Computed values

[GGA-PBE] CaTiO3 (space group R3m): lowest zone-center optical phonon frequency (negative if imaginary) = 37.89 cm^-1, relative permittivity εr (electronic contribution, averaged over directions) = 5.641, orientationally averaged refractive index in the long-wavelength limit = 2.375, refractive index difference ne − no = -0.100; vs experiment: CaTiO3 (Pnma): electronic permittivity = 6 (300 K); CaTiO3 (perovskite, Pnma): size of the birefringence = 0.017 (at 589 nm); CaTiO3 (perovskite, optically isometric): refractive index = 2.38 (at 589 nm, stabilised by a few per cent calcium aluminate in solid solution)
[GLLB-SC] Ba2TiSnO6 (space group Amm2, No. 38), +0.8% uniaxial strain along [100] (remark: doubtful): hole effective mass mh* harmonically averaged over directions = 1.333 m_e
[GGA-PBEsol] GaNbO4 (space group I-4m2, No. 119) (remark: doubtful): electron effective mass m* = 0.54 m_e
[GGA-PBEsol] WC (space group P6_3mc, No. 186), on the lattice of WN: mean NN distance = 1.998 Å, avg. NN distance at the C site (4 neighbors) = 2.045 Å
[r²SCAN] In2GaScN4 (space group Pm, No. 6), on the lattice of In2GaAlN4: hole effective mass mh* harmonically averaged over directions = 0.488 m_e
[r²SCAN] Ag4CuInSn2 (space group Pm), -3% biaxial strain in the (010) plane, other dimensions held: density of states within about 0.2 eV of the Fermi energy = 0.275 states/eV per atom, average of the two in-plane principal stresses (tension taken as positive) = -5.741 GPa
[PET-OMAD-S (machine-learned potential)] CoTiNi2Ge4 (space group Pm, No. 6), +3% biaxial strain in the (100) plane: average volume per atom = 14.2 A^3/atom
[HSE06@PBE] W3MoSe4Te4 (space group Pm, No. 6), -2.4% uniaxial strain along [100]: calculated Eg^dir = 1.313 eV